Computed values

crystal	system	theory	remark	result
solution-phase reaction H2O2 + GeCl2(OH)(OGeH3) → GeCl2(OH)(OOH) + GeH3(OH) (solvent: water)	1 M undissociated species in pure water, implicit solvent only	ωB97M-V/SMD//B3LYP-D4	checked against only a few measurements	reaction Gibbs energy ΔrG at 25 °C 25.5 kJ mol⁻¹; electronic energy difference ΔEel (products minus reactants) 30.6 kJ mol⁻¹
transformation of Si(NH2)2(SiH3)(NHSiH3) plus H3PO4 into SiH3(NH2) plus Si(NH2)2(SiH3)(OP(O)(OH)2) under aqueous conditions	1 M undissociated species in pure water, implicit solvent only	r²SCAN-D4/SMD//B3LYP-D4	checked against only a few measurements	reaction Gibbs energy ΔrG at 25 °C -65.3 kJ mol⁻¹
the aqueous reaction CH3C(O)OOH + H14F2Si10 (SMILES F[Si]1(F)[SiH]2[SiH2][SiH]3[SiH2][SiH]([SiH2]2)[SiH2][SiH]1[SiH2]3) → CH3COOH + H14F2OSi10 (SMILES F[Si]1(F)O[SiH]2[SiH2][SiH]3[SiH2][SiH]([SiH2]2)[SiH2][SiH]1[SiH2]3)	undissociated molecules at 1 mol/L in pure water, no explicit solvent	PBE0-D3(BJ)/SMD//B3LYP-D4	checked against only a few measurements	reaction Gibbs energy ΔrG at 25 °C -494.5 kJ mol⁻¹
solution-phase reaction H2O2 + GeH(OH)(GeH3)2 → H2O + GeH(OOH)(GeH3)2 (solvent: water)	1 M undissociated species in pure water, implicit solvent only	r²SCAN-D4/SMD//B3LYP-D4	checked against only a few measurements	reaction Gibbs energy ΔrG at 25 °C 2.2 kJ mol⁻¹
aqueous reaction HF + H16OSi10 (SMILES O[Si]12[SiH2][SiH]3[SiH2][SiH]([SiH2][SiH]([SiH2]3)[SiH2]1)[SiH2]2) → H17FOSi10 (SMILES O[Si]1(F)[SiH2][SiH]2[SiH2][SiH]([SiH3])[SiH2][SiH]([SiH2]2)[SiH2]1)	1 M undissociated species in pure water, implicit solvent only	DLPNO-CCSD(T)/CBS//B3LYP-D4 plus ωB97M-V/SMD solvation	checked against only a few measurements; the continuum hydrates HF too weakly	reaction Gibbs energy ΔrG at 25 °C -79.9 kJ mol⁻¹
the aqueous reaction H2O2 + GeH2(SiH3)2 → H2O + GeH(OH)(SiH3)2	undissociated molecules at 1 mol/L in pure water, no explicit solvent	ωB97M-V/C-PCM//B3LYP-D4	checked against only a few measurements	reaction Gibbs energy ΔrG at 25 °C -339.3 kJ mol⁻¹
reaction in water with NH3 and Ge(OH)3(OGe(OH)3) as reactants and Ge(OH)3(NH2) and Ge(OH)4 as products	1 M undissociated species in pure water, implicit solvent only	r²SCAN-D4/SMD//B3LYP-D4	checked against only a few measurements	reaction Gibbs energy ΔrG at 25 °C 18.5 kJ mol⁻¹
solution-phase reaction HCl + SiF3(NHSiH3) → SiF3Cl + SiH3(NH2) (solvent: water)	1 M undissociated species in pure water, implicit solvent only	DLPNO-CCSD(T)/CBS//B3LYP-D4 plus ωB97M-V/SMD solvation	checked against only a few measurements	reaction Gibbs energy ΔrG at 25 °C 1.8 kJ mol⁻¹
solution-phase reaction HF + Si(OH)(OSiH3)(NHSiH3)2 → SiH3(OH) + SiF(OH)(NHSiH3)2 (solvent: water)	1 M undissociated species in pure water, implicit solvent only	LC-ωPBE-D3(BJ)/SMD//B3LYP-D4	checked against only a few measurements; the continuum hydrates HF too weakly	reaction Gibbs energy ΔrG at 25 °C -25.5 kJ mol⁻¹
solution-phase reaction CH3C(O)OOH + SiF(SiH3)3 → CH3COOH + SiF(SiH3)2(OSiH3) (solvent: water)	1 M undissociated species in pure water, implicit solvent only	PBE0-D3(BJ)/SMD//B3LYP-D4	checked against only a few measurements	reaction Gibbs energy ΔrG at 25 °C -491.4 kJ mol⁻¹
solution-phase reaction H2O + Ge(OH)3(OGeH3) → GeH3(OH) + Ge(OH)4 (solvent: water)	1 M undissociated species in pure water, implicit solvent only	ωB97M-V/C-PCM//B3LYP-D4	checked against only a few measurements	reaction Gibbs energy ΔrG at 25 °C 0.5 kJ mol⁻¹
solution-phase reaction HF + Si(SiH3)4 → SiF(SiH3)3 + SiH4 (solvent: water)	1 M undissociated species in pure water, implicit solvent only	PBE0-D3(BJ)/SMD//B3LYP-D4	checked against only a few measurements; the continuum hydrates HF too weakly	reaction Gibbs energy ΔrG at 25 °C -54.5 kJ mol⁻¹
reaction of Si(CH3)3(OSi(OH)3) with NH2OH in water to form Si(CH3)3(ONH2) and Si(OH)4	1 M undissociated species in pure water, implicit solvent only	ωB97M-V/SMD//B3LYP-D4	checked against only a few measurements	reaction Gibbs energy ΔrG at 25 °C 15.8 kJ mol⁻¹; electronic energy difference ΔEel (products minus reactants) 22.4 kJ mol⁻¹
aqueous-phase reaction of Zn(OH)(OIn(OH)2(H2O))(H2O)2 with H2O to give In(OH)3(H2O) and Zn(OH)2(H2O)2	1 M undissociated species in pure water, implicit solvent only	PBE0-D3(BJ)/SMD//B3LYP-D4	checked against only a few measurements	reaction Gibbs energy ΔrG at 25 °C 64.5 kJ mol⁻¹
the aqueous reaction HF + Si(OH)3(OP(O)(OH)2) → P(O)F(OH)2 + Si(OH)4	undissociated molecules at 1 mol/L in pure water, no explicit solvent	LC-ωPBE-D3(BJ)/SMD//B3LYP-D4	checked against only a few measurements; the continuum hydrates HF too weakly	reaction Gibbs energy ΔrG at 25 °C -12.0 kJ mol⁻¹
aqueous reaction H2O + H12Si6 (SMILES [SiH2]1[SiH2][SiH2][SiH2][SiH2][SiH2]1) → SiH2(OH)(SiH2SiH2SiH2SiH2SiH3)	1 M undissociated species in pure water, implicit solvent only	ωB97M-V/SMD//B3LYP-D4	checked against only a few measurements	reaction Gibbs energy ΔrG at 25 °C -40.9 kJ mol⁻¹; electronic energy difference ΔEel (products minus reactants) -63.2 kJ mol⁻¹